α-cristobalite SiO2(101) with 4.9 single silanols per nm², reaction Al-O-H* + SiCl4 → Al-O-SiCl3* + HCl (next cycle's ligand exchange; following O-H* + AlMe3 → O-AlMe2* + CH4 and then O-AlMe2* + H2O → O-AlMe(OH)* + CH4 and then O-AlMe(OH)* + H2O → O-Al(OH)2* + CH4; the grafted Al is bonded to one O and one OH of the surface), 1.63 nm² cell by HSE06-D3(BJ)//r2SCAN+rVV10 (remark: not checked against measurements; the starting surface has a lower form) => adsorption energy before reaction (negative if bound) -0.58 eV, reaction energy (from the separated reactants to the separated products) -0.83 eV, reaction energy (from the separated reactants to the adsorbed products, before desorption) -1.11 eV, desorption energy of the gaseous product 0.28 eV